DFT results

At the r2SCAN meta-GGA level, Li3Pd2Ga4 [#164] shows a shear modulus of 35 GPa and an E-modulus of 92 GPa.

At the r2SCAN meta-GGA level, Sc6Ni8Ir8Si7 [#225] shows a shear modulus of 92 GPa and an E-modulus of 240 GPa.

At the r2SCAN+rVV10 level, TlPb2BiO4 [#31] shows a shear modulus of 11 GPa and an E-modulus of 29 GPa.

According to r2SCAN meta-GGA, Nb2Mn2Al [#12] has a shear modulus of 100 GPa and an E-modulus of 238 GPa.

According to r2SCAN meta-GGA, La2MoO6 [#68] has a shear modulus of 48 GPa and an E-modulus of 125 GPa.

According to r2SCAN+rVV10, CdSb4Se4 [#164] has a shear modulus of 19 GPa and an E-modulus of 48 GPa.

At the r2SCAN meta-GGA level, ScCoPdIn [#129] shows a shear modulus of 60 GPa and an E-modulus of 155 GPa.

At the r2SCAN meta-GGA level, LaY2Ti4N8 [#139] shows a shear modulus of 64 GPa and an E-modulus of 169 GPa.